Calculated properties

With dielectric-dependent r²SCAN hybrid on r²SCAN geometries, we obtain for H_i at the 30° Cd-core Shockley partial in cubic CdTe (space group F-43m) (Burgers vector 1/6⟨112⟩, line along ⟨110⟩, glide plane (111), core structure: glide set, unreconstructed, one defect per 18.5 Å of line) (remark: the same calculation in r2SCAN missed its lab check in Si; includes the potential of a charged line, which depends on the cell) a segregation energy from the bulk (charge state +1) to the dislocation core (charge state -1), Fermi level at mid-gap, sign chosen so that positive means attraction of 0.78 eV.
Calculations on the product complex of the gas-phase ligand exchange Hf(N(CH3)2)4 + Al(CH3)2Cl → Hf(N(CH3)2)3Cl + Al(N(CH3)2)(CH3)2 (singlet state) with PW6B95-D3(BJ)//ωB97X-D3(BJ) (remark: not checked against measurements) yield an enthalpy relative to the separated reactants at 298 K of -217.3 kJ/mol.
With RPBE on r²SCAN geometries, we obtain for tantalum-site magnesium in trigonal NTa2 (space group P-31m) (chemical potentials bounded by the elemental phases or spontaneous vacancy formation, competing compounds not considered) (remark: not checked against measurements) a solution energy of Mg under Ta-rich conditions, relative to bulk Mg of 1.01 eV and a solution energy of Mg under N-rich conditions, relative to bulk Mg of -0.17 eV.
Calculations on the reaction O-InMe2* + H2O2 → O-InMe(OMe)* + H2O (oxidant's insertion; following O-H* + InMe3 → O-InMe2* + CH4; the grafted In is bonded to one O and one OH of the surface) on (101) surface of α-cristobalite SiO2 with 4.9 Q³ silanols per nm² (simulation cell of area 1.63 nm²) with HSE06-D3(BJ)//r²SCAN+rVV10 (remark: not checked against measurements; other bonds change too) yield a reaction energy with reactants and products at infinite separation of -2.75 eV, a net energy change for adsorption plus surface reaction, starting from separated reactants and excluding product desorption of -3.26 eV and a volatile by-product desorption energy of 0.52 eV.